Calculated properties

low-cristobalite SiO2 (101) facet terminated by single silanols at 4.9/nm², surface O atom (bonded to Si, and to Mo of the adsorbate; 0.4 Å below the adsorbate-free surface's top heavy atom) beside the adsorbed product of the step O-MoCl4* + H2S → O-MoCl3(SH)* + HCl (earlier: MoCl5 binds at O-H and loses Cl as HCl), 0.61 nm⁻² coverage by r2SCAN ΔSCF on r2SCAN+rVV10 geometries (remark: its lab check passed, but had no case like this; the product may have lower forms) -> O 1s core-electron binding energy (CEBE) from the adsorbate-free substrate's vacuum level on a scale anchored to one measured line 538.22 eV, O 1s CLS relative to the substrate component 0.25 eV, initial-state O 1s chemical shift referenced to the substrate signal 1.58 eV, O 1s XPS shift due to final-state effects, measured from the substrate's own peak -1.33 eV
diamond cubic Si (space group Fd-3m), substitutional palladium impurity (Pd(Si)), minimum-energy configuration at every charge state by r²SCAN (remark: the spin is unsure) -> relaxation volume in charge state 0 -1.7 Å3, lowest (most negative or least positive) strain derivative of the formation energy among defect orientations, (001) biaxial tension, q = 0 -67 meV/%, biaxial strain coefficient of the defect formation energy ((001) plane, tensile positive), highest value over all orientations, charge state 0 173 meV/%, minimum ∂E_form/∂ε over orientations, uniaxial tension along [110] with lateral relaxation, charge state 0 -31 meV/%, maximum ∂E_form/∂ε over orientations, uniaxial tension along [110] with lateral relaxation, charge state 0 81 meV/%
RuMo2B2 (space group Pnnm), r2SCAN-relaxed structure, c < a < b by r2SCAN+SOC -> ρ₀λ product along a (constant mean free path approximation) 22.4 ×10⁻¹⁶ Ω m², b-axis ρ₀λ figure of merit in the constant-mean-free-path approximation 12.8 ×10⁻¹⁶ Ω m², ρλ along the c axis at constant λ 9.00 ×10⁻¹⁶ Ω m², ρ×λ figure of merit (constant mean free path, from the isotropic average of the conductivity tensor) 12.8 ×10⁻¹⁶ Ω m²
intermediate in the aqueous cleavage of the Si-H bond of Si(GeH3)3-H (a cluster model of SiGe) by HF2⁻, 3 further explicit waters, etchant at 1 mol/L, associative path; at this point: adduct by ωB97M-V/SMD//B3LYP-D4 -> Wiberg bond index of the Si–H bond to the leaving group 0.90, intrinsic atomic orbital partial charge on the central silicon atom 0.49 e, IAO atomic charge on the departing H atom -0.15 e, Wiberg index of the Si–F bond just formed 0.30
the gas-phase dissociative electron attachment e⁻ + VCl3I → VCl2I⁻ + Cl by CCSD(T)//ωB97X-D3(BJ) (remark: not checked against measurements; a large triples correction) -> thermodynamic threshold (T = 0 K) 0.26 eV
Al3Sc (space group Pm-3m), interstitial N, most stable site, N next to 4 Al and 2 Sc, N taken from N2 gas by PBEsol on rescaled r2SCAN geometries (remark: not checked against measurements) -> solution energy E_sol excluding zero-point energy -0.73 eV, impurity solution energy after r2SCAN zero-point correction -0.72 eV
rutile-phase TiO2 containing 2 Al in place of Ti and 1 vacant O site per 12 formula units, lowest arrangement found, stress-free, space group Pm, the ideal rutile cell's axes a ≤ b, single domain at 0 K and fixed strain by LDA (remark: the same calculation in r2SCAN+rVV10 missed its lab check; a very soft mode makes the permittivity uncertain along one axis; the cell is polar, so this may be a frozen ferroelectric's response; undoped rutile TiO2 comes out much too soft) -> orientationally averaged static dielectric constant 194, total (electronic + ionic) dielectric constant along a 72.8, ε_b(0) 72.8, zero-frequency relative permittivity for E ∥ c 437
Ga2O3 with an amorphous structure, Ga atom (bonded to 4 O; 3.76 Å from the defect) at an O vacancy (charge 0; the missing O was bonded to 3 Ga; nearest metals Ga at 1.6 Å, Ga at 1.6 Å, Ga at 1.9 Å, Ga at 3.4 Å and Ga at 3.5 Å) by r²SCAN (remark: such values missed their lab check; a learned potential made the glass) -> ⁷¹Ga NMR quadrupolar coupling parameter C_Q 9.2 MHz, EFG asymmetry parameter η 0.74
Ga-Zn-O in the amorphous phase (Ga:Zn at. ratio 1:2), Zn atom (bonded to 4 O; 3.42 Å from the defect) at an O vacancy holding two H (charge +2; as one H on metal and a hydroxyl; the missing O was bonded to 2 Ga and 1 Zn; nearest metals Ga at 1.8 Å, Ga at 1.9 Å, Zn at 2.3 Å, Zn at 2.7 Å and Zn at 3.6 Å) by r²SCAN (remark: not checked against measurements; a learned potential made the glass; without the cell's charged background, about 0.2 eV higher per unit of positive charge; with the core hole its sign may differ) -> initial-state Zn 1s binding energy relative to the average for zinc in the defect-free film 0.34 eV, initial-state Zn 1s core-level binding energy shift relative to the same atom in the defect-free structure 0.07 eV
amorphous In-Ga-Zn oxide (In:Ga:Zn = 4:2:3), O atom (neighbours In at 2.16 Å (which has 5 O), In at 2.17 Å (6 O), In at 2.20 Å (6 O), In at 2.26 Å (6 O)), defect-free, quenched sample 2 by HSE06 ΔSCF on r2SCAN geometries (remark: not checked against measurements; a learned potential made the glass) -> ΔBE(O 1s) relative to the O mean in the defect-free film -0.57 eV
a-Al2O3 on SnO(001), Sn atom (bonded to 4 O at 2.07 to 2.15 Å and 1 Al at 2.66 Å; 2.0 Å into the SnO from the interface) in a stack by r2SCAN ΔSCF on HSE06+D3(BJ) geometries (remark: atoms' shifts narrowly missed their lab check; one small model of the interface) -> tin 3d binding energy minus its average over the interior of the SnO 0.60 eV
the gas-phase reaction GaF3(PMe3) → GaF3 + PMe3 by CCSD(T)//PBE0-D3(BJ) -> ΔH_diss(298 K) of the bond 156.9 kJ mol⁻¹
zincblende GaP (space group F-43m), substitutional sodium on the gallium site (Na(Ga)) by DD-RSH-CAM (remark: a further charge may be stable) -> highest thermodynamically stable charge state 0.00 e, minimum stable charge state -2 e
C-type Y2O3, substitutional silicon on the yttrium site (Si(Y)), charge +1, C2 symmetry, local vibrational mode: the 3rd highest of 4 by HSE06 at r2SCAN's lattice (remark: its lab check passed, but had no case like this) -> harmonic vibrational frequency 765 1/cm
P(OMe)3 adsorbed on bare Cu(111), 1.14 intact molecules per nm² by r2SCAN+rVV10 -> shortest adsorbate–surface P–Cu distance 2.19 angstrom, largest Δd(P-O) on adsorption -0.035 angstrom
rhombohedral Bi2Te3 (space group R-3m), Ga on Bi's site, with the pure elements as reservoirs by r2SCAN+rVV10 with HSE06 band edges (remark: not checked against measurements) -> ΔH_f (E_F = E_VBM + E_g/2) 0.35 eV, stable charge state q at midgap E_F 0.00 e